compound  space group  method  computed offset of the lowest direct bandgap above the fundamental bandgap in the LAK meta-GGA [eV]
BiNa2Rb  Pmmn  LAK  0.00